Crystal; Symmetry; Case; Functional; Remark; Result
Cu_4 cluster supported on a WS2 monolayer; -; lowest-energy isomer identified, without surface reaction; rev-vdW-DF2; the same calculation in r2SCAN+rVV10 missed its lab check; "−E_form per atom of the adsorbed cluster, relative to isolated adatoms (positive = stable) 0.90 eV; adatom detachment energy (one atom, final state an isolated adatom) 1.46 eV; energy per atom above the bulk-metal reference 1.58 eV; E_b = (E_slab + n E_atom − E_cluster/slab)/n 2.02 eV; fragmentation energy into adsorbed clusters of 2 and 2 atoms 1.33 eV"
a 5-layer stack of WSe2 in AbA BcB CaC AcA CaC stacking; -; sites lettered from the bottom, anions in capitals; HSE06 on r²SCAN+rVV10 geometries; not checked against measurements; "V_2 − V_1 (mean electrostatic potential at each layer's atoms, layers numbered from the bottom) -37.0 mV; V_3 − V_2 (mean electrostatic potential at each layer's atoms, layers numbered from the bottom) -45.1 mV; V_4 − V_3 (mean electrostatic potential at each layer's atoms, layers numbered from the bottom) -0.8 mV; V_5 − V_4 (mean electrostatic potential at each layer's atoms, layers numbered from the bottom) -7.7 mV"
gaseous GeH(OMe)2; -; name: hydridodimethoxogermanium; PBE0-D3(BJ)//ωB97X-D3(BJ); not checked against measurements; "VIE 8.12 eV; ionization energy (adiabatic) 7.08 eV; electron affinity (vertical) 1.09 eV; adiabatic electron affinity (AEA) 2.02 eV; anion VDE 2.63 eV"
gaseous AsO2H⁻; -; doublet, anion of: hydridodioxoarsenic; ωB97X-D3(BJ); -; "harmonic vibrational frequency of mode 1 of 6 (ascending order) 312 cm^-1; harmonic vibrational frequency of mode 2 of 6 (ascending order) 632 cm^-1; harmonic vibrational frequency of mode 3 of 6 (ascending order) 794 cm^-1; harmonic vibrational frequency of mode 4 of 6 (ascending order) 866 cm^-1; harmonic vibrational frequency of mode 5 of 6 (ascending order) 904 cm^-1; harmonic vibrational frequency of mode 6 of 6 (ascending order) 1891 cm^-1"
gas-phase reaction YCp2I → YCp2 + I; -; -; a collision-limit estimate on ωB97M-V//PBE0-D3(BJ); not checked against measurements; "maximum possible log10 k∞ at 200 °C, k∞ in s⁻¹ -27.4; maximum possible log10 k∞ at 300 °C, k∞ in s⁻¹ -19.7; maximum possible log10 k∞ at 400 °C, k∞ in s⁻¹ -14.3"
I atom elimination from CI4 upon gas-phase electron capture to leave the CI3⁻ anion; -; -; CCSD(T)//ωB97X-D3(BJ); not checked against measurements; thermochemical onset at 0 K -0.92 eV
hydroxylated monoclinic HfO2(-111), with 2.3 terminal OH and 2.3 bridging OH per nm²; -; "surface O atom (bonded to H and Hf, and to Al of the adsorbate; 0.1 Å above the adsorbate-free surface's top heavy atom) beside intact adsorbed AlCl3, coverage 0.76 per nm²"; r²SCAN on r²SCAN+rVV10 geometries; -; "ground-state Bader charge of O -1.39 e; Bader atomic charge q(O) in the core-hole final state, hole charge counted -0.87 e"
bare Ru(0001); -; "reaction Ru(EtCp)2 → C14H17Ru* + H* (by C-H scission; Ru(EtCp)2 = bis(ethylcyclopentadienyl)ruthenium) at a full inhibitor layer of butanal (bound by butanal → C4H7O* + ½ H2; 3.8 per nm²), less one molecule per cell,, 1.57 nm² cell"; optB88-vdW//r²SCAN+rVV10; "not checked against measurements; the inhibitors move aside, over an unknown barrier"; "transition-state energy referenced to the reactants at infinite separation -0.39 eV; activation energy E_a referenced to the adsorbed state 0.80 eV; increase in TS energy caused by the inhibitor, relative to the uninhibited surface, each at its best site 1.28 eV; E(adsorbed products) − E(separated reactants) -1.08 eV"
gas-phase reaction HfI4 + cyclo[OSiH2OSiH2] → Hf(OSiH2OSiH2I)I3; -; "second reactant: a molecular model of a siloxane ring of two Si; surface modeled: silica"; ωB97X-D3(BJ); "the new group bends back onto the metal, which a surface may not allow; the bond is only partly broken in the product"; "ΔS of reaction at 1 bar and 298 K -139.5 J/(mol K); ZPE correction to ΔH_rxn 2.4 kJ/mol"
TiSi; No. 62; isolated 1.25 nm thick (001) slab, 20 atomic layers, both surfaces Si/Ti-terminated and cleaved 1.13 Å above the next Si/Ti layer; RPBE on rescaled r²SCAN geometries; not checked against measurements; "per-atom excess energy E_exc vs. bulk (0 K) 0.262 eV atom⁻¹; (E − E_bulk)/A at 0 K (A the nominal surface area) 1.74 J/m2"
diamond cubic Si; Fd-3m; Bi on Si's site next to a vacancy of Si, net spin 2 μB at charge +1 and 1 μB at charge 0; HSE; "the spin is unsure; may be a broken-symmetry spin state; other motions may carry the capture; such barriers missed their lab check, and real ones can be far lower"; electron capture barrier from Marcus theory (initial charge state +1) 2.28 eV
wurtzite GaN doped with Sc (50% of all cation sites), with the dopants filling adjacent c-planes in sequence; -; no applied stress or strain, modeled with a Ga24Sc24N48 cell; HSE06 on r²SCAN+rVV10 geometries; this method missed its lab check; computed band gap (counting any defect levels) 3.59 eV
extra H atom at an interstitial site near the amorphous HfO2/amorphous InGaZnO4 interface; -; d = 5.4 Å from interface 2 into a-InGaZnO4, bonding: 1 O (q = +1), 1 O (q = -1); HSE; "one site in one model; the H stays a proton, with its electrons on the stack's own atoms; its depth differs with its charge; this method missed its lab check"; defect effective U parameter centered on charge state 0 -1.80 eV
HCl-induced rupture of the Zn–O bond of Zn(OH)(H2O)2–OZn(OH)(H2O)2 in aqueous medium (cluster representing an oxide of In, Ga, Zn or Sn, like IGZO or ITO); -; with 3 extra explicit solvent waters and 1 molar etchant (already assembled), an alternative to the lowest-lying pathway found, new ligand first attaches to the metal center; r²SCAN-D4/SMD//B3LYP-D4; "this method missed its lab check; rough, as a constrained structure stands in for a saddle; the metal has fewer neighbors than in many solids, so may react far more easily than its film; the metal may hold too few waters; ωB97M-V's barriers on metals are below measured ones; forms with a further bridge, which can be much lower, were left out"; overall free-energy barrier ΔG‡ (25 °C, largest climb from the reactants or any earlier minimum) 54.9 kJ/mol
Mo(PF3)⁻ formation through loss of neutral CO in DEA to gaseous Mo(CO)(PF3); -; -; PBE0-D3(BJ)//ωB97X-D3(BJ); "not checked against measurements; a ground state's spin is unsure"; thermochemical onset at 0 K 1.10 eV
O-vacancy defect in a sandwich of Pt(111), amorphous ZrO2 and Pt(111); -; 2.1 Å from the outermost atomic plane of the electrode at interface 1, coordinated by 1 Pt and 3 Zr, 9.9×10¹³ cm⁻²; LAK; "one site in one model; includes a wider rearrangement of the stack; run without spin; not checked against measurements"; "E_f(E_F,electrode) relative to molecular O2 1.92 eV; scavenging energy for moving this site's O to an interstitial site inside the electrode (negative = favourable) 2.82 eV; relocation energy of oxygen from this site to the nearest interface (negative if favorable) 0.59 eV"
aqueous conversion of [Cu(NO3)2(H2O)4] (octahedral, doublet, ligand bound by 2 O) to [Cu(NO3)2(H2O)2] (square planar, doublet, ligand bound by 2 O); -; "balanced by liquid water; ligand, in any protonation state: nitrate"; LC-ωPBE-D3(BJ)/SMD//B3LYP-D4 with no outer waters; not checked against measurements; standard Gibbs free energy change at 25 °C -11.7 kJ/mol
V_O–F complex near the a-Al2O3/a-InGaZnO4 interface; -; 0.2 Å into the a-InGaZnO4 from interface 1; r²SCAN; "one site in one model; a lower structure may be missing; includes a wider rearrangement of the stack; not checked against measurements"; E_b(F) referenced to F interstitial 6.3 Å inside a-InGaZnO4, bound > 0, E_F = E_C of a-InGaZnO4 1.65 eV
dissociation of adsorbed CH2OH into adsorbed HCHO and H on the Hf/N-terminated HfN(100) surface; -; -; RPBE//rev-vdW-DF2; the program warned about an electronic state; activation barrier relative to the adsorbed reactant 0.69 eV
gas-phase dissociation ZnEtPh → ZnPh + C2H5; -; -; B2GP-PLYP-D3(BJ)//ωB97X-D3(BJ); not checked against measurements; bond cleavage energy at 0 K 2.82 eV
amorphous Ga-Zn mixed oxide with a molar Ga-to-Zn ratio of 5:1; -; "Ga atom (bonded to 4 O; 3.81 Å from the defect) at interstitial H (charge -1; as H on metal; nearest metals Zn at 1.7 Å, Ga at 1.7 Å, Zn at 3.1 Å, Ga at 3.2 Å and Zn at 3.2 Å)"; r²SCAN; "such values missed their lab check; a learned potential made the glass; usually not the lowest form at this charge; includes a lasting rearrangement of the glass"; "C_Q (e²qQ/h) of ⁷¹Ga 27.4 MHz; η (EFG) 0.41"
an isolated pair of neutral Se and I atoms; -; lowest electronic state found, relative to the separate atoms; scalar-relativistic PBE0; not checked against measurements; "pair potential V(r) at r = 0.3 Å 10592.5 eV; pair potential V(r) at r = 0.35 Å 7208.8 eV; pair potential V(r) at r = 0.4 Å 5041.0 eV; pair potential V(r) at r = 0.45 Å 3552.2 eV; pair potential V(r) at r = 0.5 Å 2585.8 eV; pair potential V(r) at r = 0.6 Å 1476.3 eV"
ZrSi2(110) slab; No. 63; outer planes as cut: Zr/Zr/Si/Si at depths of 0.0/0.8/1.3/2.0 Å, axes: 3.7 × 14.8 × 3.7 Å; RPBE//rev-vdW-DF2; not checked against measurements; E_surf (at mid-range chemical potentials) 2.47 J/m2
amorphous In-Ga-Zn oxide (In:Ga:Zn = 2:2:1); -; Ga atom (bonded to 5 O at 1.85 to 2.12 Å), defect-free, quenched sample 4; LAK on r²SCAN geometries; "such values missed their lab check; a learned potential made the glass"; C_Q (e²qQ/h) of ⁷¹Ga -14.0 MHz
tetragonal (P42/nmc) phase of Hf0.5Zr0.5O2 doped with Mn on 6.25% of cation sites, with 3.12% of the O sites vacant for charge compensation; -; σ = 0, single SQS configuration, Hf15Zr15Mn2O62; r²SCAN+rVV10; not checked against measurements; "B_H 196 GPa; shear modulus (Voigt–Reuss–Hill average) 67 GPa"
Mg adatom on freestanding h-BN (monolayer) with a four-atom pore, made by removing one N and its three neighbours, with each of the 6 rim atoms capped by a single H; -; adsorption site, 74-atom periodic sheet; HSE06+rVV10 on r²SCAN+rVV10 geometries; -; "top filled electronic level, measured from the vacuum level on the side where the atom sits -5.17 eV; ε_LUMO relative to E_vac on the atom's side -1.58 eV"
an isolated pair of neutral B and F atoms; -; lowest electronic state found, the interaction energy over the bare nuclei's repulsion; scalar-relativistic r²SCAN; not checked against measurements; "interatomic screening function at 0.6 Å separation 0.0642; interatomic screening function at 0.7 Å separation 0.0339; interatomic screening function at 0.8 Å separation 0.0138; interatomic screening function at 0.9 Å separation 0.00106; interatomic screening function at 1 Å separation -0.00688; interatomic screening function at 1.1 Å separation -0.0116"
CH3O/NbSi2(10-12) adlayer system with Si termination; -; lateral cell area: 1.53 nm²; rev-vdW-DF2; the surface itself rearranges; "surface work function at 7.8 adsorbates/nm² 2.75 eV; average net Bader charge on each adsorbate at 7.8 nm^-2 -0.83 e; surface work function at 8.5 adsorbates/nm² 2.76 eV; average net Bader charge on each adsorbate at 8.5 nm^-2 -0.83 e; surface work function at 9.1 adsorbates/nm² 2.68 eV; average net Bader charge on each adsorbate at 9.1 nm^-2 -0.82 e"
(101)-oriented alpha-cristobalite SiO2 with 4.9 Q3 Si-OH surface sites per nm²; -; band of the O-H stretch of weakly hydrogen-bonded OH bonded to Si (one mode per cell) at the reacting site before the step O-H* + Hf(NEtMe)4 → O-Hf(NEtMe)3* + HNEtMe, A_cell = 1.6 nm²; rev-vdW-DF2; not checked against measurements; per-cell infrared absorption intensity for light polarized normal to the surface 17 km/mol
MoOCl4 + SiH4 → MoO(SiH3)Cl3 + HCl (silylation, gas phase); -; -; transition-state theory with Eckart tunneling on CCSD(T)//ωB97X-D3(BJ) (ωB97X-V for some structures); "not checked against measurements; its basis overbinds saddles with such heavy atoms, so the barrier is probably too low"; "log10 of the bimolecular rate constant in cm³/(molecule·s) at 100 °C (high-pressure limit) -29.1; log10 of the bimolecular rate constant in cm³/(molecule·s) at 200 °C (high-pressure limit) -25.7; log10 of the bimolecular rate constant in cm³/(molecule·s) at 300 °C (high-pressure limit) -23.4; log10 of the bimolecular rate constant in cm³/(molecule·s) at 400 °C (high-pressure limit) -21.7"
aluminum–scandium neutral-atom pair in isolation; -; CM-frame energies, classical scattering off the repulsive wall of the lowest electronic state found; scalar-relativistic MP2; not checked against measurements; "transport cross section at 100 eV 3.26 Å²; transport cross section at 300 eV 1.75 Å²; transport cross section at 1000 eV 0.759 Å²; transport cross section at 3000 eV 0.333 Å²"
AlSb; -; Sb-site C (CSb), defect charge of -1; r²SCAN; -; isotropic on-site force constant of C 12.9 eV/Å²